| compound | space group | method | remark | E_f [eV/atom] |
|---|---|---|---|---|
| ordered ZrNBr0.25Cl0.25I0.5 | Fmm2 | LDA | doubtful: it includes the strain energy of another functional's geometry | -2.2 |